DFT results

Crystal  Symmetry  Case  Method  Remark  Result
In4Ga4SSe7  Cm  Fe substituting for Ga (site 1 of 4), 1 in 8  r2SCAN+D3(BJ)  -  net spin moment of the cell 4.933 μB; largest spin moment on one atom 3.640 μB
Mg2HgHf3Ti3Ag3  Cmm2  -  HISS+SOC  -  theoretical band gap 0.0 eV
MgAu14Al  P4/mmm  neutral Au vacancy (site 5 of 5), 32-atom cell  LDA  -  density of states within about 0.4 eV of the Fermi level 0.314 states/eV per atom
monoclinic Cr3KS5  C2/m  neutral Cr vacancy defect (site 4 of 4), 36-site supercell, all Δμ = 0 relative to the elemental phases  AM05  not the ground state; doubtful: it includes the strain energy of another functional's geometry  formation energy 2.6 eV
orthorhombic SnTiPbBaO6  Pmmm  -  HSE06  -  density 7.734 g/cm³; mean distance to the nearest neighbour 2.152 Å; lattice constant a 4.040 Å; lattice constant b 5.676 Å; lattice constant c 5.684 Å; mean distance from Ba to its 12 nearest neighbours 2.850 Å
monoclinic SnGe2Te3  Cm  substitutional C on the Ge site (site 4 of 4), site fraction 1/12  r²SCAN  -  theoretical widest gap near the Fermi level 0.205 eV; theoretical gap between filled and empty levels 0.205 eV
orthorhombic CrScMgS4  Imma  substitutional Hf on the Sc site, site fraction 1/4  HSE06  doubtful: the run may have ended in a false, metastable or unconverged electronic or spin state  substitution energy 1.4 eV
hexagonal PtLaAs  P-6m2  substitutional Ba on the La site, site fraction 1/12  r²SCAN  -  substitution energy 1.1 eV
monoclinic ordered Cd0.4Hg0.6S0.2Te0.8  Cm  neutral Cd-on-Hg antisite defect (site 2 of 3), 30 atoms per supercell  PBEsol  doubtful: it relaxed to a cell whose proportions differ from the given one's by over 8%  theoretical gap between filled and empty levels 0.000 eV
tetragonal IrMnBaAs2  I-4m2  (100) surface, thickness t = 5.9 Å  HSE06  not the ground state; doubtful: it includes the strain energy of another functional's geometry  surface energy 0.8 J/m²
TaNb2Ru3GeSi2  Amm2  -  PBEsol  -  theoretical band gap 0.0 eV
trigonal ordered NiSe0.5S1.5  P-3m1  ultrathin sheet, number of layers: 1  HSE06+D3(BJ)  -  ionization potential 5.8 eV